Computed values

## tetragonal AgAlMgTe4Zn (I-4, #82), neutral Te monovacancy, tellurium-rich environment
r2SCAN+rVV10 results
E_form: 2.99 eV

## tetragonal Cu2Ge5Ni13 (311) surface (P4/m, #83), slab: large
RPBE results
hydrogen adsorption energy calculated with the RPBE functional: -0.76 eV
chlorine adsorption energy calculated with the RPBE functional: -1.14 eV
RPBE adsorption energy of H relative to that of Cl: 0.38 eV

## MgO
DD-RSH-CAM results
calculated excess of the smallest direct bandgap over the fundamental bandgap at the DD-RSH-CAM level: 0.00 eV

## TiV2ZnC2 (R-3m), interstitial He
r2SCAN results
volume occupied by a single inserted He atom: 5.9 Å3
net cell magnetic moment change ΔM for one added He atom: 0.53 Bohr magnetons

## triclinic F53ISb18 (P1, #1)
optB86b-vdW results
magnetization M: 0.00 μ_B/atom

## Mg3Zn16AlO(OH)20F19 (P1), (101) surface
r2SCAN results
γ_surf: 0.71 J m-2

## CaSc7V7O28(SO4) (I222)
HSE06 results
ρ_calc: 3.69 g/cm^3
E_hull (compound itself excluded from the hull): 23 meV/atom

## LiHg2InTe4 (I-42m)
r2SCAN+rVV10 results
ρ_calc: 6.39 g/cm^3
E_hull (compound itself excluded from the hull): 4 meV/atom
crystal binding energy relative to isolated atoms: 2.42 eV/atom

## InAl4N5 (I-4), temperature: 1600
PET-MAD results
thermal expansion anisotropy (α_max − α_min along the cell axes) from 300 K to 1600 K in MD with a universal potential: 0.5 ×10⁻⁶ K⁻¹

## Ge17Se2 (R-3m)
PBEsol results
average surface energy γ_avg of the Wulff particle: 0.41 J m-2
Wulff area fraction of the main facet family: 68 %
flatness of the Wulff construction: 4.06
elongation of the Wulff shape: 1
formation energy at a particle size of 5 nm: 0.087 eV/atom

## triclinic Mg8MoSb15Sn7Te (P1, #1)
r2SCANh results
magnetization M: 0.00 μ_B/atom

## monoclinic Ca4O7Te (001) surface (P2_1, #4)
r2SCAN results
ionization potential: 4.70 eV

## V2CAs2 (P-3m1)
a learned potential, on a structure that the potential relaxed and DFT didn't results
equilibrium volume V0 from ML force field relaxation only (no DFT relaxation): 14.37 A^3/atom
MLIP formation energy (MLIP-relaxed structure, no DFT relaxation): -0.388 eV/atom
ΔE_MLIP vs. competing phases (MLIP-relaxed, not DFT-relaxed): 110 meV/atom

## SrRuO4 (P-6)
r2SCAN results
incompressibility: 29 GPa

## Magnéli phase O15V8
r2SCAN results
magnetization M: 0.43 μ_B/atom

## Be2SnSiP4 (I-4)
HSE06 results
calculated Eg: 1.63 eV

## cubic NiPt7 (P-43m, #215)
r2SCAN results
remark: the magnetic order is undecided
largest atom-resolved magnetic moment: 1.19 Bohr magnetons
magnetization: 0.22 T
abs((N_↑ − N_↓)/(N_↑ + N_↓)) at EF: 18 %

## rhombohedral AlCd7PTe31Zn24 (R3m, #160)
HSEsol results
cell volume per atom: 28.9 A^3/atom

## monoclinic Ir2Se3Te3 (102) surface (P2_1, #4)
r2SCAN+rVV10 results
γ_surf: 0.71 J m-2

## Au (Fm-3m), no spin
r2SCAN results
ρ_calc: 18.65 g/cm^3
crystal binding energy relative to isolated atoms: 3.42 eV/atom
N(EF): 0.268 per eV per atom
observed: Au (Fm-3m): cohesive energy 368.2 kJ/mol; Au (ccp, Fm-3m): density 19.32 g/cm³ (293 K)

## rhombohedral Mg4Se5Zn (R3m, #160)
r2SCAN+U, scaled to measurement results
photoluminescence (PL) emission energy of divalent manganese from r2SCAN with a Hubbard U correction: 2.34 eV

## VMo2Si6 (Immm), (301) surface
r2SCAN results
workfunction: 5.00 eV

## cubic C3ReV3 (I-43m, #217)
r2SCAN results
E_form: -0.46 eV/atom

## ScGeSe (P4/nmm)
r2SCAN results
ρ_calc: 5.55 g/cm^3
E_hull (compound itself excluded from the hull): 140 meV/atom
crystal binding energy relative to isolated atoms: 4.65 eV/atom
N(EF): 0.35 per eV per atom